We ran HSE06-D3(BJ) on the band of the symmetric Si-O stretch of OH bonded to Si (mixed with the Si-O stretch of OH bonded to Si; one mode per cell) on amorphous SiO2 with 4.1 OH per nm² (1.5 nm² cell) (remark: one small patch, and a learned potential made the glass) and found that its average interatomic distance in the bonds that stretch is 1.620 Å.